DFT results

| crystal | symmetry | system | method | remark | result |
|---|---|---|---|---|---|
| zincblende SiC | - | N atom occupying a C lattice site (N_C), net charge +1 e | r²SCAN | - | distance from N to Si (the 4 nearest Si) 1.91 Å; stretching force constant between N and Si (the 4 nearest Si) 3.8 eV/Å² |
| Si-I | - | N substitutional (N_Si), defect charge -1, N relaxes away from the ideal site | r²SCAN | - | distance from N to Si (the 3 nearest Si among the neighbors of N and of its starting site) 1.82 Å; stretching force constant between N and Si (the 3 nearest Si among the neighbors of N and of its starting site) 9.5 eV/Å²; distance from N to Si (the 4th nearest Si among the neighbors of N and of its starting site) 3.10 Å; stretching force constant between N and Si (the 4th nearest Si among the neighbors of N and of its starting site) 1.4 eV/Å² |
| zincblende GeSi | F-43m | N atom occupying a Ge lattice site (N_Ge), ordered approximant, uncharged defect, nitrogen relaxed out of the substitutional site, unpaired electrons: 1 | HSE06 | from a small supercell, whose images affect the defect strongly | distance from N to Si (the 3 nearest Si among the neighbors of N and of its starting site) 1.84 Å; stretching force constant between N and Si (the 3 nearest Si among the neighbors of N and of its starting site) 8.3 eV/Å²; distance from N to Si (the 4th nearest Si among the neighbors of N and of its starting site) 3.19 Å; stretching force constant between N and Si (the 4th nearest Si among the neighbors of N and of its starting site) -0.1 eV/Å² |